First-principles data

## orthorhombic FeMn3Ce2Ge4 (C222, orthorhombic)
PBEsol results
formation energy from the elements: -0.45 eV per atom

## monoclinic Sc2GeO5 (C2/c, monoclinic)
r²SCAN results
formation energy from the elements: -3.13 eV per atom

## rhombohedral AgNCO (R-3, rhombohedral)
SCAN+rVV10 results
remark: doubtful: it includes the strain energy of another functional's geometry
formation energy from the elements: 0.37 eV per atom

## monoclinic TlThTe2Br (P2_1/m, monoclinic)
HSE06 results
formation energy from the elements: -1.27 eV per atom

## monoclinic ZnMgS2 (Cm, monoclinic)
HSE06 results
remark: doubtful: it includes the strain energy of another functional's geometry
formation energy from the elements: -1.23 eV per atom

## orthorhombic PbSnRu (Ima2, orthorhombic)
BLYP results
formation energy from the elements: 0.24 eV per atom

## rhombohedral Zn2Cd3S2Se3 (R3m, rhombohedral)
r2SCAN+D3(BJ) results
remark: doubtful: it includes the strain energy of another functional's geometry
formation energy from the elements: -0.79 eV per atom

## CaZnSbH (R-3m)
HSE06 results
formation energy from the elements: -0.61 eV per atom

## monoclinic ZrPbO3 (P2_1/c, monoclinic)
PBEsol results
formation energy from the elements: -2.50 eV per atom

## K4Li2AlGaP4 (I222)
HSE06 results
remark: doubtful: it includes the strain energy of another functional's geometry
formation energy from the elements: -0.66 eV per atom

## trigonal Ti3S5Te (P31m, trigonal)
BEEF-vdW results
formation energy from the elements: -1.24 eV per atom

## tetragonal AlHgCdAgTe4 (I-4, tetragonal)
PBEsol results
formation energy from the elements: -0.28 eV per atom